First-principles data

We ran DFT (r2SCAN) on B2 MnZn (#221) and found that its formation energy E_f of the most favorable swap defect between two different elements is 0.72 eV. We ran evGW0 on HfMgN₂ (#141) and found that its calculated Eg is 2.0 eV. We ran r2SCAN+rVV10 on BiIn₄Te₃ (#139) and found that its surface energy of the most stable facet and termination is 0.39 J m-2 and its WF of the most easily formed facet in its most stable termination is 4.22 eV. When BrInO (#59) is calculated with hybrid DFT (HSE06), the calculated Eg is 3.3 eV. When Cr₄CuGaS₈ (#216) is calculated with DFT (r2SCAN), the ρ is 4.04 g/cc, the formation energy with respect to competing phases is -46 meV atom⁻¹ and the energy of cohesion is 4.16 eV atom⁻¹. When PtSi3P2 (P1) is calculated with DFT (r2SCAN), the V/N is 17 Å³ per atom. We ran r2SCAN+D3 on Bi2Te3 (R-3m) and found that its calculated difference between the minimum direct gap and the fundamental band gap of the freestanding monolayer is 0.19 eV, its ionisation energy of a free-standing layer is 5.61 eV, its vacuum level difference across the freestanding monolayer is 0.00 eV, its calculated band gap increase from bulk to freestanding monolayer is 0.59 eV and its isolated-layer net areal moment density m/A is 0 μB per nm². We ran DFT (r2SCAN) on Al₂CuV (#123) and found that its bulk modulus is 138 GPa. We ran DFT (r2SCAN) on Cu₄Si₄Y₃ (#71) and found that its current spin polarization P (majority minus minority) is 0.00 %, its lowest intraband plasma frequency over all polarization directions is 2.43 eV, its largest principal plasma frequency is 3.89 eV, its bulk resistivity times mean free path, ρ0λ is 30.4 10⁻¹⁶ Ω m², its ρλ along the best axis is 21.8 10⁻¹⁶ Ω m² and its ρλ figure of merit along the least favorable axis is 49.8 10⁻¹⁶ Ω m². We ran r2SCAN+rVV10 on the (010) facet of LiMoO₄Rb (#9) and found that its specific surface energy is 0.5 J m-2. When Al₂PSb (#122) is calculated with r2SCAN+rVV10, the net magnetization is 0.0 μB per atom. We ran DFT (r2SCAN) on CoRu6Ga (P4/mmm) and found that its V/N is 13 Å³ per atom.